Simulation summary

smithsonite (CO3Zn) (R-3c), biaxial ε∥ = -1%, (10-10) plane by GGA-PBE (remark: doubtful) => out-of-plane strain normal to (10-10) 0.742 %
MoN4Ti2Zr (R3m), biaxial ε∥ = +1.2%, (10-10) plane by GGA-PBEsol => out-of-plane strain normal to (10-10) -1.131 %